First-principles data

Compound & Case & Method & Remark & ¹⁷O NMR quadrupolar coupling parameter C_Q [MHz] \\
\hline
InGaZnO$_{4}$ (amorphous) & O atom (bonded to 2 In, 1 Ga and 1 Zn; 3.63 Å from the defect) at an O vacancy (charge +2; the missing O was bonded to 3 In and 1 Zn; nearest metals In at 2.1 Å, Zn at 2.2 Å, In at 2.4 Å, In at 2.9 Å and Ga at 3.0 Å) & HSE06 on r²SCAN geometries & such values missed their lab check; a learned potential made the glass & 1.96 \\